* VGa₃ in I4/mmm, tetragonal: DFT (r2SCAN) formation energy -0.19 eV per atom
* ordered Cs₂MgPbAs₁.₅P₀.₅ in Fmm2, orthorhombic: DFT (r2SCAN) formation energy -0.50 eV per atom
* α-magnesium sesquicarbide: rMS-RPBEl formation energy 0.12 eV per atom; vs experimental value: formation enthalpy 79.5 kJ/mol (298 K)
* Au₂Cu₂SnSb in I4mm, tetragonal: PBEsol+D3(BJ) (remark: doubtful: it includes the strain energy of another functional's geometry) formation energy -0.07 eV per atom
* Ba2MgInZn2Ga4 in C222: MACE-MPA-0 (machine-learned potential) formation energy -0.36 eV per atom
* ScRhPtIn in I-4m2: PET-OMat-S (machine-learned potential) formation energy -0.87 eV per atom
* Ca₄Fe in Pm3̄m, cubic: PET-OMat-S (machine-learned potential) formation energy 0.30 eV per atom
* BaRhO₆I in P312, trigonal: DFT (r2SCAN) formation energy -1.31 eV per atom
* SrYSi₄ in I4̄m2, tetragonal: DFT (r2SCAN) formation energy -0.50 eV per atom
* GaB₂P₂Sb in P3m1, trigonal: BEEF-vdW formation energy 0.06 eV per atom
* Zr₂ZnC in R3̄m, rhombohedral: DFT-PBEsol formation energy -0.61 eV per atom
* NbRu5Al4 in P4/mmm: revTPSS formation energy -0.59 eV per atom
* Pb₄ZnSe₂Te₃ in R3m, rhombohedral: hybrid DFT (HSE06) formation energy -0.46 eV per atom
* ScPd₅As in P4/mmm, tetragonal: DFT-PBEsol formation energy -0.73 eV per atom
* Hg4SSeTe2 in Amm2: DFT-PBEsol formation energy -0.15 eV per atom
* ScZrCuZn in P4mm: MACE-MPA-0 (machine-learned potential) formation energy -0.25 eV per atom
* Cd₃SSe₂ in Immm, orthorhombic: SCAN (remark: doubtful: it includes the strain energy of another functional's geometry) formation energy -0.61 eV per atom
* ordered Ba₀.₅Sr₀.₅HfO₃ in Imm2, orthorhombic: DFT-PBEsol formation energy -3.42 eV per atom
* IrWO5 in Amm2: SCAN (remark: doubtful: it includes the strain energy of another functional's geometry) formation energy -1.47 eV per atom
* ZnSeSC₂O₆F₆ in R3, rhombohedral: DFT (LDA) (remark: doubtful: it includes the strain energy of another functional's geometry) formation energy -1.51 eV per atom
* dititanium carbide (Ti₂C) in Pbcn, orthorhombic: hybrid DFT (HSE06) (remark: doubtful: it includes the strain energy of another functional's geometry) formation energy -0.73 eV per atom
* CdHg3SeTe3 in Amm2: DFT-PBEsol formation energy -0.22 eV per atom
* Hf₂ZrMoSe₈ in C2/m, monoclinic: BEEF-vdW (remark: not the ground state; doubtful: it includes the strain energy of another functional's geometry) formation energy -1.02 eV per atom
* NbMo₅Pt₂ in P4̄m2, tetragonal: DFT-PBEsol formation energy -0.18 eV per atom